Sr2AuZn3Ge4 (P-4m2) | DFT (r2SCAN) | R(450 nm): 53 % | R(550 nm): 48 % | R(633 nm): 46 % | R(650 nm): 47 %
Mg2IrBi (P4/mmm) | DFT (r2SCAN) | R(450 nm): 59 % | R(550 nm): 62 % | R(633 nm): 66 % | R(650 nm): 66 %
Sc6Si2SbSe3 (C2/m) | DFT (r2SCAN) | R(450 nm): 38 % | R(550 nm): 38 % | R(633 nm): 44 % | R(650 nm): 44 %
PdTl2 (I4/mcm) | DFT (r2SCAN) | R(450 nm): 59 % | R(550 nm): 68 % | R(633 nm): 74 % | R(650 nm): 75 %
CaPd5As2 (Immm) | DFT (r2SCAN) | R(450 nm): 45 % | R(550 nm): 51 % | R(633 nm): 50 % | R(650 nm): 51 %
Zr2Rh5Sb (Pbam) | DFT (r2SCAN) | R(450 nm): 54 % | R(550 nm): 55 % | R(633 nm): 56 % | R(650 nm): 57 %
Sc3HfZr2 (Pmmn) | DFT (r2SCAN) | R(450 nm): 47 % | R(550 nm): 53 % | R(633 nm): 58 % | R(650 nm): 59 %
Ni7Cu (Fm-3m) | DFT (r2SCAN) | R(450 nm): 67 % | R(550 nm): 66 % | R(633 nm): 68 % | R(650 nm): 68 %
Sc2MgPd (P4/mmm) | DFT (r2SCAN) | R(450 nm): 44 % | R(550 nm): 52 % | R(633 nm): 52 % | R(650 nm): 53 %
SrGa2Ge2 (P-3m1) | DFT (r2SCAN) | R(450 nm): 56 % | R(550 nm): 46 % | R(633 nm): 47 % | R(650 nm): 47 %
HfRh4In3 (I4/mmm) | DFT (r2SCAN) | R(450 nm): 47 % | R(550 nm): 50 % | R(633 nm): 52 % | R(650 nm): 52 %
Ag3Br4 (I41/amd) | r²SCAN+rVV10 | R(450 nm): 10 % | R(550 nm): 8 % | R(633 nm): 12 % | R(650 nm): 12 %